Calculated properties

At the r2SCAN level, W3Nb5Li5O24 (space group R3) shows a net magnetic moment of 0.00 μB per atom.
At the r2SCAN+D4 level, YSeCl (space group Pmmn) (remark: without LO-TO splitting) shows a highest zone-center phonon frequency of 261 cm⁻¹.
At the r2SCAN level, PtSrAs (space group P63/mmc) shows a formation energy of -1.15 eV per atom.
At the r2SCAN+rVV10 level, K2PdO6H6 (space group R-3) shows a formation energy of -1.21 eV per atom.
At the r2SCAN level, RhAgS2 (space group R-3m) shows a density of 5.91 g/cm³, an energy above competing phases of -27 meV/atom and a cohesive energy of 4.02 eV/atom.
According to r2SCAN+rVV10, InSrN (space group P4/nmm) has a highest plasma frequency of any direction of 4.62 eV and a difference between the highest and the lowest plasma frequency of 3.04 eV.
At the r2SCAN level, MgAs2O4 (space group P21/c) shows a density-of-states mass of the electrons of 3.52 mₑ, an electron mass in the lightest direction of 0.68 mₑ, an electron mass in the heaviest direction of 27.49 mₑ, an electrons' distance to the next band at their edge of 0.03 eV, a density-of-states mass of the holes of 8.90 mₑ and a hole mass in the lightest direction of 2.42 mₑ.
At the r2SCAN level, NiBeN (space group P-6m2) shows a volume of 8.9 Å³ per atom.
According to PBEsol, from the optical spectrum, GaMgLi (space group P-62m) (wavelength: 350, thickness: 10) has a plasma energy of the free electrons of 4.94 eV.
At the HSE06 level, Al2CTe (space group I-42d) shows a calculated band gap of 1.37 eV.
According to r2SCAN+rVV10, BeSe2C2N2 (space group Fdd2) has a net magnetic moment of 0.00 μB per atom.
According to PBEsol, harmonic, Ti2Na2As2H (space group I4/mmm) (element: H) has a root-mean-square displacement of H along one axis at 298 K by PBEsol of 0.157 Å.
At the DD-r2SCANH with spin-orbit coupling level, NbNS (space group P21/m) shows an excess of the least direct gap over the band gap by DD-r2SCANH of 0.00 eV.
At the HSE06 level, cesium aluminum molybdate (space group P-3m1) shows a static dielectric constant of 6.6.
At the HSE06 level, HgTl2Br4 (space group Pbam) shows a calculated least direct gap of 2.65 eV.
According to r2SCAN, MoGeSi (space group P4/nmm) has a volume of 15.0 Å³ per atom.